First-principles data

PBEsol run on L10 AuCu, W substituting for Cu, substitution level 1/16 finished: density of states N(E) averaged over approximately EF ± 0.4 eV = 0.382 states/eV per atom
SevenNet-l3i5 (machine-learned potential) run on C2 Y3 in R-3m finished: formation energy from the elements = -0.3 eV per atom
PBEsol run on Fe1 Li1 Pt1 Ti1 in F-43m finished: formation energy from the elements = -0.3 eV per atom
SevenNet-0 (machine-learned potential) run on Ir1 Sr1 Zn2 in R-3m finished: mean atomic volume = 21 A^3/atom
DD-RSH-CAM run on Cd1 Cl6 K4 in R-3c, neutral Cl vacancy defect, 44 atoms per supercell finished: computed maximum bandgap in the neighbourhood of the Fermi energy = 3.885 eV, computed energy gap between occupied and unoccupied states = 3.112 eV, total spin moment ms of the cell = 1 μ_B, largest local spin magnetic moment μ_spin = 0.279 μ_B
N12 run on C1 Hf5 N4 in I4/mmm (remark: doubtful: it includes the strain energy of another functional's geometry) finished: formation energy from the elements = -1.6 eV per atom
r2SCAN run on Au1 P5 Sr8 in I-4 finished: a = 9.347 Å, unit-cell edge length c = 9.247 Å
AM05 run on Cu1 Mg14 Nb1 in P-6m2, neutral Mg vacancy defect (next to 2 Cu and 10 Mg), 48-atom cell, chemical potentials of the pure elements (remark: doubtful: it includes the strain energy of another functional's geometry) finished: formation energy = 0.8 eV
HSE06 run on Cl7 K1 Mo2 O2 in C2/c, Se substituting for Cl (site 4 of 4), substitution level 1/14 finished: a = 11.29 Å, b-axis length = 11.94 Å, unit-cell edge length c = 10.85 Å, mean nearest-neighbor distance dNN of the dopant site = 2.235 Å, change in cell volume per atom = 1.561 %
HSE06 run on (010)-oriented Bi1 Se5 Y6 surface in C2/m, film thickness 6.1 Å finished: work function Φ = 2.7 eV
HSE06 run on (11-20)-oriented ordered In0.75Al0.25As0.5Sb0.5 surface in P3m1, film thickness 4.4 Å finished: computed band-gap energy = 2.2 eV
r2SCAN run on PdAu3In3Sn3 in P3m1, neutral Sn vacancy (4-fold site), 30-atom cell, from the pure elements finished: formation energy = 1.0 eV
AM05 run on Ca3 Mg4 in P63/m, neutral Ca self-interstitial, 28 atoms per supercell finished: density of states N(E) averaged over approximately EF ± 0.4 eV = 0.786 states/eV per atom
r2SCAN run on Ni1 Pd3 Se4 in P42/m, neutral Ni self-interstitial, 32 atoms per supercell (remark: doubtful: the average over energy may be far from the value at the Fermi level itself, and can even change the other way) finished: density of states N(E) averaged over approximately EF ± 0.4 eV = 0.362 states/eV per atom
PBEsol run on Ga2 N8 Sn3 Zn3 in P-4 finished: formation energy from the elements = -0.1 eV per atom
PBEsol run on AlB2 in P6/mmm, Cr substituting for Al, 4.17% Cr finished: a = 2.993 Å, unit-cell edge length c = 3.247 Å, average bond length at the dopant site (12 nearest neighbors) = 2.358 Å, change in cell volume per atom = -0.732 %